DFT results

Formula	Case	Theory	Remark	Result
F-terminated Ge(100)-(2×1) (one F per dimer atom)	etch step (*Ge)2GeF2 + H2O(g) → (*Ge)GeF2(OH) + *GeH (H2O breaking the Ge-Ge back bond; once the site has reacted with 1 F2), simulation box with 1.28 nm² in-plane area	r2SCAN+rVV10	-	Ge-O distance at the transition state (a bond that the reaction forms) 1.82 Å; Ge-H distance at the transition state (a bond that the reaction forms) 1.72 Å; O-H distance at the transition state (a bond that the reaction breaks) 1.33 Å; Ge-Ge distance at the transition state (a bond that the reaction breaks) 3.87 Å; lower bound on the transition state's imaginary frequency 795 cm-1
Si0.5Ge0.5(100)-(2×1), with one H on each dimer atom	etch step (*Ge)(*Si)Ge(OH)2 + H2O(g) + H2O(g) → (*Si)Ge(OH)3 + *GeH + H2O(g) (H2O breaking the Ge-Ge back bond, with a second H2O as the proton's relay; once the site has reacted with 1 H2O), at the Ge that starts bonded to O at 1.79, O at 1.80, Si at 2.40 and Ge at 2.44 Å, whose 2.44 Å bond breaks, 1.22 nm² cell	r2SCAN+rVV10	one random arrangement of the alloy	Ge-O distance at the transition state (a bond that the reaction forms) 1.84 Å; O-H distance at the transition state (a bond that the reaction forms) 1.03 Å; Ge-H distance at the transition state (a bond that the reaction forms) 1.87 Å; O-H distance at the transition state (a bond that the reaction breaks, shorter of two) 1.22 Å; O-H distance at the transition state (a bond that the reaction breaks, longer of two) 1.54 Å; Ge-Ge distance at the transition state (a bond that the reaction breaks) 3.68 Å